{"compound": "Ba2CaLa", "space_group": "P4mm, No. 99", "method": "DFT-r2SCAN", "on-site magnetic moment m_Ca [μB]": -0.07, "on-site magnetic moment m_La [μB]": 0.28}
{"compound": "AgCrNpO6", "space_group": "P-31c, No. 163", "method": "DFT-r2SCAN", "on-site magnetic moment m_Ag [μB]": -0.30, "on-site magnetic moment m_Cr [μB]": 1.47, "on-site magnetic moment m_Np [μB]": 1.11, "on-site magnetic moment m_O [μB]": -0.14}
{"compound": "Sr2Am(PO4)2", "space_group": "R-3m, No. 166", "method": "DFT-r2SCAN", "on-site magnetic moment m_Am [μB]": 6.42}
{"compound": "CaCo2", "space_group": "Fd-3m, No. 227", "method": "DFT-r2SCAN", "on-site magnetic moment m_Ca [μB]": -0.22, "on-site magnetic moment m_Co [μB]": 1.81}